DFT results

According to DFT-r2SCAN, the (111) surface of PbSn3 (P-4m2) has a surface energy of 0.54 J/m². At the DFT-r2SCAN level, the (10-12) surface of MgIr2 (P63/mmc) shows a surface energy of 1.93 J/m².